Computed values

Compound; System; Theory; Remark; Result
bare TiN(100) surface; "reaction [C4H9S]* + MoO2Br2 → Br* + [C4H9S]MoO2Br at a full inhibitor layer of butanethiol (bound by BuSH → C4H9S* + ½ H2; 5.6 per nm²), 10 Pa gas pressure, 1.78 nm² cell"; transition-state theory on optB88-vdW//r2SCAN+rVV10; "not checked against measurements; from a constrained structure, not a true saddle; other bonds change too; the reference layer relaxed to a lower form; the top may be a constrained point on the way into the layer; with estimated vibrations"; "log10 of the net rate per site in s⁻¹, ignoring competing reactions (250 °C) -16.0; log10 of the net rate per site in s⁻¹, ignoring competing reactions (400 °C) -12.6; log10 of the net rate per site in s⁻¹, ignoring competing reactions (550 °C) -10.3"
gas-phase EI fragmentation LuI2 + e⁻ → [LuI]⁺ + I + 2e⁻; -; r2SCAN-D4//ωB97X-D3(BJ); not checked against measurements; thermochemical threshold energy at 0 K 10.15 eV
(Ca, V)-codoped AlN in the rocksalt structure (33.3% and 16.7% of cation sites, respectively); fully relaxed, single Al24Ca16V8N48 SQS; DFT-LDA; the same calculation in HSE06 missed its lab check; calculated band gap (counting any defect levels) 1.1 eV
gas-phase dissociation Rh(MeCp)(CO) → Rh(MeCp) + CO; -; r2SCAN-D4//ωB97X-D3(BJ); "not checked against measurements; a ground state's spin is unsure"; bond dissociation energy at 0 K 2.43 eV
gaseous SiF2(dmae); name: (2-dimethylaminoethoxo)difluorosilicon; ωB97M-V//ωB97X-D3(BJ); not checked against measurements; adiabatic electron affinity (the anion is rearranged) 1.81 eV
Si(110), with one H on each top Si atom; PH3 adsorbed, 1.25 nm² cell; HSE06-D3(BJ)//r2SCAN+rVV10; not checked against measurements; molecular adsorption energy (negative if bound) -0.21 eV
α-cristobalite SiO2(101) surface with 4.9 single silanol groups per nm²; "band of the bend of OH bonded to Si (mixed with the motion of the slab's own bonds; the 3rd highest in wavenumber of 3 such; one mode per cell) at the reacting site after the step O-H* + HfCp(NMe2)3 → O-Hf(C5H5)(NMe2)2* + HNMe2, supercell cross-section 1.6 nm²"; DFT (PBEsol); "such values missed their lab check in r2SCAN+rVV10; the product may have lower forms"; harmonic wavenumber 978 cm-1
monoclinic HfO2(-111) hydroxylated to 2.3 bridged and 2.3 terminal OH groups/nm²; "surface O atom (bonded to H and Hf, and to Hf of the adsorbate; 0.1 Å above the adsorbate-free surface's top heavy atom) beside the adsorbed product of the step O-H* + HfBr4 → O-HfBr3* + HBr, adsorbed at an areal density of 0.76/nm²"; r2SCAN+rVV10; the product may have lower forms; "bond length O-H 0.96 Å; bond length O-Hf 2.15 Å; bond length O-Hf (to the adsorbate) 2.05 Å"
bare Cu(111) surface; CF3C2H4SH adsorbed, simulation cell cross-section 0.88 nm²; r2SCAN+rVV10; -; "change in the cell's dipole moment on adsorption (positive if its positive end points outward) 0.34 e Å; change in work function on adsorption -0.69 eV; zero-point correction to the adsorption energy 0.01 eV; harmonic entropy of adsorption (250 °C, 1 bar) -180 J/(mol K)"
Gd-substituted Pbca ZrO2 (antipolar orthorhombic), Gd/(all cations) = 12.5%, compensating O vacancy site fraction = 3.12%; fully relaxed, single Zr28Gd4O62 SQS; DFT-LDA; not checked against measurements; "shortest edge of the pseudocubic cell 5.060 Å; middle edge of the pseudocubic cell 5.102 Å; longest edge of the pseudocubic cell 5.193 Å"
neutral Be atom interacting with a neutral Sr atom in vacuum; lowest-lying state found, measured from the free-atom dissociation limit; scalar-relativistic LDA; not checked against measurements; "interaction energy (1.4 Å apart) 9.486 eV; interaction energy (1.5 Å apart) 7.076 eV; interaction energy (1.6 Å apart) 5.419 eV; interaction energy (1.8 Å apart) 3.287 eV; interaction energy (2 Å apart) 2.025 eV; interaction energy (2.2 Å apart) 1.317 eV"
amorphous In-Zn-O with In:Zn = 1:3; "O atom (of a hydroxyl; neighbours Zn at 1.97 Å (which has 5 O), In at 2.10 Å (6 O); H at 1.011 Å; 1.01 Å from the defect) at interstitial H (charge +1; as a hydroxyl; nearest metals Zn at 2.3 Å, In at 2.5 Å, Zn at 2.7 Å, Zn at 2.7 Å and Zn at 2.8 Å)"; r2SCAN meta-GGA; "such values missed their lab check; a learned potential made the glass; includes a lasting rearrangement of the glass"; "quadrupole coupling C_Q of ¹⁷O -3.74 MHz; field-gradient asymmetry η 0.64"
loss of one I atom from adsorbed SiFI3 to the surface, forming SiFI2* and I*, on Si-terminated Mo3Si(110); -; r2SCAN+rVV10//rev-vdW-DF2; "the same calculation in rev-vdW-DF2 missed its lab check; the barrier may be too low, as DFT didn't follow the whole path"; "activation barrier from the adsorbed reactant 0.17 eV; energy of the transition state relative to the gas-phase reactant -2.10 eV"
polar orthorhombic (Pca21) HfO2 with Ce on 6.25% of the cation sites; (111) film at -1% biaxial strain, one quasi-random Hf30Ce2O64 cell, single domain, axis 1 the long one and 3 along the polarization as counted from fluorite; r2SCAN meta-GGA; not checked against measurements; "elastic constant C11 399 GPa; elastic constant C22 415 GPa; elastic constant C33 407 GPa; elastic constant C23 142 GPa; elastic constant C13 125 GPa; elastic constant C12 161 GPa"
gaseous SnCl2; name: tin dichloride; ωB97M-V//ωB97X-D3(BJ); -; "Cl 3p share of the orbital emptied by vertical ionization 51 %; Sn 5s share of the orbital emptied by vertical ionization 29 %; Sn 5p share of the orbital emptied by vertical ionization 18 %; root-mean-square radius of the orbital emptied by vertical ionization 2.1 Å"
amorphous Ga2O3; "Ga atom (bonded to 4 O; 2.84 Å from the defect) at interstitial H (charge -1; as H on metal; nearest metals Ga at 1.6 Å, Ga at 2.1 Å, Ga at 2.8 Å, Ga at 2.8 Å and Ga at 3.5 Å)"; LAK on r2SCAN geometries; "such values missed their lab check; a learned potential made the glass; usually not the lowest form at this charge"; quadrupole coupling C_Q of ⁷¹Ga 18.3 MHz